Relaxed structures from a DFT study of C on B's site next to a vacancy of N in BN (F-43m)

They can include metastable forms, forms that only their symmetry keeps from distorting, and reference structures, such as a clean host or a free molecule. Many lattices were held, and may come from another functional. Learned potentials proposed many of the starting structures, and made any amorphous part.

A supercell with the defect (107 B, 1 C and 107 N atoms, charge +1, net moment 1 μB), relaxed in HSE06:
215
Lattice="0 10.8294 0 -10.8294 0 0 0 0 10.8294" pbc="T T T"
B -7.225 0.005 0.006
B -3.614 0.005 0.007
B -9.031 1.806 0.002
B -5.424 1.814 0.013
B -1.811 1.804 0
B -7.225 3.615 0.005
B -3.615 3.616 0.006
B -0.003 3.609 -0.001
B -9.025 5.416 0
B -5.416 5.421 0.002
B -7.219 7.223 -0.001
B -5.414 9.031 0
B -1.805 9.024 0.001
N -9.932 0.901 0.9
N -6.32 0.905 0.909
N -2.71 0.902 0.904
N -8.125 2.708 0.905
N -4.514 2.71 0.909
N -0.906 2.705 0.901
N -9.929 4.511 0.901
N -6.318 4.515 0.905
N -2.709 4.513 0.903
N -8.121 6.319 0.901
N -4.511 6.323 0.9
N -0.903 6.317 0.899
N -9.927 8.122 0.899
N -6.314 8.126 0.901
N -2.707 8.124 0.9
N -8.122 9.928 0.903
N -4.512 9.929 0.904
N -0.904 9.927 0.9
B -9.024 0 1.804
B -5.414 0.001 1.81
B -7.221 1.806 1.811
B -3.611 1.804 1.81
B -0.001 1.805 1.803
B -9.025 3.61 1.806
B -5.416 3.611 1.811
B -1.805 3.608 1.806
B -7.22 5.416 1.806
B -3.61 5.414 1.804
B 0.001 5.413 1.803
B -9.023 7.219 1.803
B -5.415 7.221 1.803
B -1.803 7.218 1.801
B -10.827 9.023 1.801
B -7.218 9.024 1.806
B -3.609 9.025 1.804
B -1.806 10.828 1.804
N -8.12 0.901 2.713
N -4.509 0.899 2.715
N -0.904 0.899 2.709
N -9.928 2.705 2.708
N -6.315 2.705 2.715
N -2.708 2.701 2.715
N -8.121 4.511 2.709
N -4.511 4.51 2.713
N -0.903 4.509 2.707
N -9.926 6.316 2.706
N -6.315 6.318 2.708
N -2.706 6.315 2.705
N -8.119 8.122 2.707
N -4.509 8.123 2.709
N -0.9 8.12 2.703
N -9.925 9.926 2.705
N -6.311 9.928 2.715
N -2.705 9.925 2.708
B -10.821 0 3.601
B -9.023 1.805 3.611
B -5.411 1.801 3.617
B -1.799 1.802 3.612
B -10.828 3.608 3.608
B -7.219 3.609 3.613
B -3.608 3.605 3.616
B -9.023 5.413 3.609
B -5.415 5.413 3.611
B -1.803 5.411 3.608
B -10.826 7.216 3.606
B -7.218 7.218 3.608
B -3.61 7.211 3.601
B -9.021 9.023 3.608
B -5.412 9.019 3.611
B -1.799 9.019 3.6
B -7.215 10.828 3.616
B -3.604 10.824 3.613
N -9.929 0.899 4.513
N -6.303 0.898 4.528
N -2.709 0.874 4.537
N -8.12 2.705 4.516
N -4.508 2.693 4.528
N -0.905 2.702 4.515
N -9.927 4.509 4.512
N -6.314 4.511 4.516
N -2.707 4.51 4.514
N -8.119 6.317 4.512
N -4.509 6.319 4.513
N -0.9 6.313 4.51
N -9.923 8.12 4.51
N -6.312 8.125 4.515
N -2.696 8.117 4.507
N -8.12 9.927 4.514
N -4.484 9.928 4.537
N -0.898 9.916 4.507
B -7.22 1.804 5.421
B -3.597 1.799 5.43
B -0.002 1.802 5.409
B -9.025 3.608 5.415
B -5.414 3.61 5.421
B -1.805 3.611 5.414
B -10.827 5.411 5.413
B -7.218 5.415 5.415
B -3.609 5.414 5.415
B -9.021 7.217 5.413
B -5.412 7.221 5.409
B -1.799 7.21 5.409
B -10.819 9.019 5.409
B -7.221 9.024 5.414
B -3.603 8.979 5.368
B -9.024 10.828 5.415
B -5.409 10.817 5.43
B -1.759 10.822 5.369
N -8.124 0.902 6.319
N -0.928 0.874 6.318
N -9.934 2.701 6.318
N -6.319 2.709 6.323
N -2.71 2.705 6.32
N -8.122 4.513 6.318
N -4.512 4.514 6.319
N -0.904 4.51 6.317
N -9.925 6.315 6.316
N -6.311 6.325 6.318
N -2.705 6.318 6.315
N -8.12 8.124 6.317
N -4.484 8.148 6.318
N -0.898 8.118 6.306
N -9.928 9.925 6.315
N -6.315 9.93 6.32
N -4.505 0.895 6.376
B -7.227 0.005 7.224
B -9.03 1.804 7.221
B -5.439 1.829 7.246
B -1.821 1.799 7.207
B -7.225 3.616 7.225
B -3.614 3.617 7.224
B -0.006 3.605 7.217
B -9.024 5.414 7.22
B -5.414 5.42 7.221
B -1.805 5.414 7.218
B -10.821 7.211 7.22
B -7.215 7.226 7.218
B -3.604 7.223 7.214
B -9.024 9.025 7.218
B -5.409 9.04 7.207
B -1.759 8.979 7.213
B -0.003 10.824 7.214
C -3.702 0.092 7.311
N -9.935 0.899 8.118
N -6.329 0.913 8.132
N -2.767 0.895 8.115
N -8.129 2.71 8.124
N -4.523 2.719 8.132
N -0.918 2.693 8.118
N -9.932 4.51 8.121
N -6.32 4.519 8.124
N -2.71 4.514 8.122
N -8.12 6.323 8.121
N -4.508 6.326 8.118
N -0.904 6.32 8.119
N -9.929 8.123 8.119
N -6.303 8.138 8.118
N -2.708 8.148 8.093
N -8.124 9.929 8.122
N -0.928 9.928 8.094
N -4.505 9.986 8.115
B -9.03 0.001 9.024
B -5.439 0.027 9.049
B -7.233 1.814 9.034
B -3.636 1.829 9.048
B -0.008 1.801 9.021
B -9.031 3.612 9.026
B -5.424 3.623 9.034
B -1.811 3.61 9.024
B -7.221 5.421 9.026
B -3.611 5.42 9.024
B -0.001 5.413 9.024
B -9.023 7.221 9.024
B -5.411 7.227 9.021
B -1.799 7.221 9.022
B -7.22 9.031 9.024
B -3.597 9.04 9.018
B -0.002 9.019 9.022
B -1.821 10.817 9.018
N -8.129 0.905 9.93
N -4.523 0.913 9.939
N -0.918 0.898 9.913
N -9.934 2.705 9.925
N -6.323 2.714 9.933
N -2.714 2.709 9.929
N -8.125 4.515 9.927
N -4.514 4.519 9.93
N -0.906 4.511 9.924
N -9.928 6.318 9.925
N -6.315 6.325 9.925
N -2.708 6.325 9.92
N -8.12 8.126 9.924
N -4.508 8.138 9.913
N -0.905 8.125 9.922
N -9.934 9.928 9.921
N -6.319 9.933 9.929
N -2.71 9.93 9.924
B -1.805 5.415 10.827
B -10.828 7.218 10.828
B -3.608 7.226 10.825
B -9.025 9.024 10.827
B -0.006 10.828 10.825
